First-principles data

LiNi₂Br₆ (C2/m, No. 12) by hybrid DFT (HSE06) -> sizes of the largest moments within atomic spheres (Ni) 1.55 μB, sizes of the largest moments within atomic spheres (Br) 0.14 μB
Sc2Pd3Si5 (Ibam) by DFT (r2SCAN) -> resistivity times mean free path along worst axis 39.2 ×10⁻¹⁶ Ω m²
scandium(III) sulfide (Sc₂S₃) (Pnma, No. 62) by DFT (r2SCAN) -> electron mass (along c) 0.89 m_e, electron mass (along b) 1.1 m_e, electron mass (along a) 1.9 m_e
Rb2CuAmCl6 (C2/m) by r2SCAN+rVV10 -> net magnetic moment 0.00 μB/atom